Simulation summary

LAK predicts that NbNi$_{4}$Ru$_{2}$Si$_{10}$W (C2, #5) (external pressure of 4.5 GPa) has a N(E) within ~0.4 eV of E$_{F}$ of 0.219 states/eV per atom.
HSE06+D3(BJ) predicts that C$_{20}$H$_{8}$N$_{2}$S$_{4}$ (P2$_{1}$, #4) (external pressure of 1.5 GPa) (remark: doubtful) has a hole effective mass m$_{h}$* harmonically averaged over directions of 1.604 mₑ.